First-principles data

the gas-phase reaction SiH3Cl → SiH2 + HCl was studied in CCSD(T)//ωB97M-V (remark: not checked against measurements; the saddle lies below the separated products), where its Δ‡H at 298 K (one step) equals 306.3 kJ mol⁻¹.
the gas-phase reaction W(NEtMe)6 + H2O → W(NEtMe)5(OH) + HNEtMe was studied in r²SCAN-D4//PBE0-D3(BJ) (remark: not checked against measurements; the barrier from the reactants' complex may be much higher), where its one-step enthalpic barrier at 298 K, measured from the isolated reactants equals 169.2 kJ mol⁻¹.